Calculated properties

compound & space group & case & functional & remark & effective mass of electrons [m0] \\
\hline
MgCd3S4 & R3m & +1.6% uniaxial strain along [0001] & PBEsol & doubtful: the differences between the cells may be largely numerical noise or rounding & 0.15 \\
CuSbTe$_2$ & Pnma & - & LDA+U & - & 0.32 \\